DFT results

Calculations on VFeNiSi in F4̄3m with r²SCAN yield a mean Bader charge on vanadium atoms of 1.04 e, a mean Bader charge on iron atoms of -0.31 e, a mean Bader charge on nickel atoms of -0.52 e and a mean Bader charge on silicon atoms of -0.21 e.

With r²SCAN, we obtain for Sc₂ZrPd₄Si₄ in Immm a mean Bader charge on scandium atoms of 1.60 e, a mean Bader charge on zirconium atoms of 1.60 e, a mean Bader charge on palladium atoms of -0.93 e and a mean Bader charge on silicon atoms of -0.27 e.

With r²SCAN, we obtain for CaNi₂GeN in Cmcm a volume per atom of 14 Å³ per atom.

Calculations on Mg₇Zn₂Ga₂ in C2/m with r²SCAN yield an electronic density of states at the Fermi level N(EF) of 0.34 per eV per atom.